When Ga3B5In4P8As4 in C2 is calculated with PET-OMat-S (machine-learned potential), the volume is 19.0 Å^3/atom.

We ran SevenNet-0 (machine-learned potential) on SnPbGe4Si10 in Amm2 and found that its transverse sound velocity vt of the polycrystalline aggregate is 2.612 km/s and its Debye temperature (elastic) is 306.5 K.